Compound, Space group, Functional, ΔEf [eV per atom]
calcium magnesium copper arsenide Ca3Mg2Cu2As4, P-3m1, DFT-PBEsol, -0.87